BiSbSe2Br2 in P21/m by hybrid DFT (HSE06) -> calculated band gap 1.85 eV
PbNbO3 in Pm-3m, -3.6% biaxial strain in the (001) plane by DFT-PBE -> calculated band gap 0.00 eV
ordered AlP0.5Sb0.5 in P3m1, #156 by hybrid DFT (HSE06) -> calculated band gap 1.04 eV
SrNaInHg in P4/nmm, #129 by DFT (r2SCAN) -> calculated band gap 0.00 eV
PdIrSi in Amm2, on the lattice of PdNiSi by DFT-PBE -> calculated band gap 0.00 eV
ordered Sn0.25Ge0.5Si0.25O2 in C2, #5, under biaxial strain of +3% in the (100) plane by DFT (r2SCAN) -> calculated band gap 3.59 eV
Li4ZrS3O in Cmc21, #36, +1.6% strain applied along the [100] axis by DFT-PBEsol -> calculated band gap 2.51 eV
CdHgBiCl in P3m1, #156, at p = 0.5 GPa by optB86b-vdW -> calculated band gap 0.00 eV
SrGaSnH in P3m1, #156 by HSE06@PBE -> calculated band gap 0.88 eV
In3GaSe3S in P3m1, -1.6% biaxial strain in the (0001) plane by PBE+D3(BJ) -> calculated band gap 0.71 eV
SnGeS2 in P4/nmm by DFT (LDA) -> calculated band gap 0.00 eV
AlWMo2 in P2/m, #10, under biaxial strain of +0.8% in the (100) plane by SCAN -> calculated band gap 0.00 eV
HfSnO4 in Cmmm, #65 by GW (G₀W₀@PBE) -> calculated band gap 3.69 eV
Hf2TiS3Se3 in Cm, #8 by DFT (LDA) (remark: doubtful: the gap is so narrow that the bands may be crossed or inverted) -> calculated band gap 0.10 eV
W2MoS5Se in Cm, +1% uniaxial strain along [010] by PBE+D3(BJ) -> calculated band gap 0.86 eV
LuInGa2O6 in P-3m1, #164, under biaxial strain of -2% in the (0001) plane by MS2 -> calculated band gap 1.88 eV
TaMoIr3Co3 in Amm2, +0.75% biaxial strain in the (010) plane by DFT-PBE -> calculated band gap 0.00 eV
CaHf2O5 in Cmcm, #63, under biaxial strain of +0.75% in the (001) plane by DFT (r2SCAN) -> calculated band gap 5.29 eV
ordered GaP0.2As0.8 in I-4, #82, under biaxial strain of -0.75% in the (001) plane by WC -> calculated band gap 0.62 eV; vs experiment: unstrained GaP0.2As0.8 (alloy, F-43m): band gap = 1.65 eV (300 K, direct, electroreflectance)
CsCl-type thorium monoarsenide by PBEsol+SOC -> calculated band gap 0.00 eV
ordered Si0.25Ge0.75 in P-4m2, #115, under biaxial strain of -2% in the (001) plane by hybrid DFT (HSE06) -> calculated band gap 0.83 eV
Hf2Si (dihafnium silicide) in R-3m, #166 by rev-vdW-DF2 -> calculated band gap 0.00 eV
Nb2CrB2 in P4/mbm by DFT (LDA) -> calculated band gap 0.00 eV
Mo2GaC MAX phase in P63/mmc, -3.6% biaxial strain in the (11-20) plane, other dimensions held by DFT-PBEsol -> calculated band gap 0.00 eV; vs experiment: unstrained Mo2GaC (MAX phase, P63/mmc): band gap = 0 eV (a metal, no gap)
Hf4SO7 in P1 by DFT (r2SCAN) -> calculated band gap 3.79 eV
ZnS (zinc(II) sulfide) in P3m1, #156, shear strain of +6.75% between the [1-100] and [11-20] directions by HSE06@PBE -> calculated band gap 2.97 eV; vs experiment: unstrained ZnS (β, F-43m): band gap = 3.6 eV (0 K)
AlAs (aluminium arsenide) by DFT-PBEsol -> calculated band gap 1.34 eV; vs experiment: band gap = 2.16 eV (298 K)
PbBr2 (lead dibromide) in Cmce, #64, under biaxial strain of -1% in the (001) plane by GW (G₀W₀@LDA) -> calculated band gap 3.78 eV; vs experiment: unstrained PbBr2 (Pnma): band gap = 4.23 eV (from exciton spectrum)
TiSnS4 in P-3m1, #164, under biaxial strain of +0.8% in the (0001) plane by PBEsol0 -> calculated band gap 1.65 eV
ordered SnS0.5Se0.5, free-standing 2D crystal, with the lattice vectors of Ge2SSe by DFT-PBEsol -> calculated band gap 0.96 eV
2H-MoTe2 in P63/mmc, +1% uniaxial strain along [11-20] by hybrid DFT (HSE06) -> calculated band gap 1.15 eV; vs experiment: unstrained MoTe2 (2H, P63/mmc): band gap = 1.0 eV
ordered W0.5Mo0.5 in Ama2, #40, -1.2% strain applied along the [010] axis by DFT-PBE -> calculated band gap 0.00 eV